monoclinic KIrBr2F4 (C2/c, no. 15) by r²SCAN → ρ 4.60 g/cm^3, energy above the convex hull of competing phases 55 meV/atom, cohesive energy of the solid 3.41 eV/atom
tetragonal LiGdF4 (gadolinium lithium fluoride) (I41/a, no. 88) by GGA-PBE → formation energy per atom -3.71 eV/atom
orthorhombic NaSr2InSn2 (Pmc21, no. 26), no spin by GGA-PBE → average volume per atom 31.8 Å³/atom
cubic ScRh2Sn (Fm-3m, no. 225) by r²SCAN → ρ 9.33 g/cm^3, cohesive energy of the solid 5.46 eV/atom, density of states at the Fermi level 0.49 per eV per atom